compound, space group, system, theory, remark, result
(110) Al1 Cr1 Fe1 W1 surface, "F-43m, cubic", 6.2 Å film, GGA-PBEsol, -, magnetic moment per atom 0.56 μB/atom
Co5 Mo1 Nb1 Pt1, "P1, triclinic", -, PET-OMat-S (machine-learned potential), -, formation enthalpy -0.18 eV/atom
HfZrCGe, P-6m2, "neutral Zr-on-Hf antisite, 32-atom cell", r2SCAN meta-GGA, -, average DOS within approximately ±0.4 eV of the Fermi level 0.357 states/eV per atom
VPtGa, I4mm, "(110) surface, 9.8 Å film", HSEsol, -, calculated band gap 0.00 eV
ordered Ta0.125Nb0.875P, "Cmm2, orthorhombic", "oxygen-for-phosphorus substitution (site 3 of 5), 12.5% O", GGA-PBEsol, -, average DOS within approximately ±0.4 eV of the Fermi level 0.342 states/eV per atom
As1 Ga6 P2 Sb3, "P1, triclinic", "neutral phosphorus vacancy defect (site 2 of 2), 24-atom cell, from the pure elements", HSE06 hybrid DFT, doubtful: it includes the strain energy of another functional's geometry, E_form 3.15 eV
Ca2 Cu3 Ga4 Zn1, "P-4m2, tetragonal", "aluminum-for-gallium substitution (site 3 of 3), 1 in 16", r2SCAN meta-GGA, "doubtful: the cells may differ in a second way, such as a distortion that only some of them made, so their differences needn't come from the stated change", lattice parameter along the a axis 4.190 Å; c 10.12 Å; mean distance between the dopant and its 5 nearest neighbours 2.510 Å
Ru1 Te2 Zr6, "P31m, trigonal", -, r2SCAN meta-GGA, -, average DOS within approximately ±0.4 eV of the Fermi level 0.737 states/eV per atom